Simulation summary

Compound & Case & Method & Remark & ΔG‡ for Si-O bond cleavage via TS3 measured from the separated reactants at 25 °C [kJ mol⁻¹] \\
\hline
aqueous cleavage of the Si-O bond of Si(C3H7)(OH)2-OSiH3 (a cluster model of a low-k film or a silane's monolayer) by HF with H3O⁺ & extra explicit H2O: 3, etchant: 1 mol/L, preassociated, mechanism: associative & ωB97M-V/SMD//B3LYP-D4 & this method missed its lab check; in ωB97M-V/SMD it lies below a neighboring minimum, so is no barrier from that side & 46.1 \\